DFT results

CuC6O4N8H4 [P-1] by r2SCAN+rVV10 => closest C–H contact distance 1.08 angstrom, closest C–N contact distance 1.16 angstrom, closest O–N contact distance 1.22 angstrom, closest Cu–N contact distance 1.94 angstrom
Ca7Al3N2 [Cmmm] by r²SCAN => closest Ca–N contact distance 2.31 angstrom, minimum Al–Al interatomic distance 2.87 angstrom, closest Ca–Al contact distance 3.21 angstrom